Calculated properties

According to GGA-PBEsol, Ir2CuRu (Fm-3m, #225) has a D(E) averaged from about 0.2 eV below to about 0.2 eV above E_F of 1.435 states/eV per atom, a Fermi velocity averaged over the Fermi surface of 2.098 10⁵ m/s, a spin polarisation of the electronic states near the Fermi level of -3.68 % and a largest atomic spin magnetic moment of 0.926 μ_B.
At the SCAN+rVV10 level, InHf4ZnC2 (P-6m2, #187) (same cell size and shape as MgHf4InC2) shows a D(E) averaged from about 0.2 eV below to about 0.2 eV above E_F of 0.434 states/eV per atom.
At the HISS+SOC level, VW2N3 (Cm) shows a D(E) averaged from about 0.2 eV below to about 0.2 eV above E_F of 0.425 states/eV per atom.
At the r²SCAN level, ZnIrFeHf (F-43m, #216) (remark: doubtful: the run may have ended in a false, metastable or unconverged electronic or spin state) shows a D(E) averaged from about 0.2 eV below to about 0.2 eV above E_F of 1.277 states/eV per atom, a Fermi velocity averaged over the Fermi surface of 2.264 10⁵ m/s, a spin polarisation of the electronic states near the Fermi level of -64.36 % and a largest atomic spin magnetic moment of 2.493 μ_B.
At the r2SCAN+D3(BJ)-ATM level, Zn5Pd (P-62m, #189) shows a D(E) averaged from about 0.2 eV below to about 0.2 eV above E_F of 0.244 states/eV per atom.
Experimentally, Pt3Mn (Pm-3m) has an ordered moment of 3.6 μB (for Mn). According to GGA-PBEsol, L12 Pt3Mn (Pm-3m, #221) has a D(E) averaged from about 0.2 eV below to about 0.2 eV above E_F of 0.812 states/eV per atom, a Fermi velocity averaged over the Fermi surface of 4.068 10⁵ m/s, a spin polarisation of the electronic states near the Fermi level of 29.26 % and a largest atomic spin magnetic moment of 3.686 μ_B.
At the optB86b-vdW level, AgCu3YMg (R3m, #160) shows a D(E) averaged from about 0.2 eV below to about 0.2 eV above E_F of 0.461 states/eV per atom.
At the HSEsol level, IrZnIn2 (P63/mmc) shows a D(E) averaged from about 0.2 eV below to about 0.2 eV above E_F of 0.183 states/eV per atom.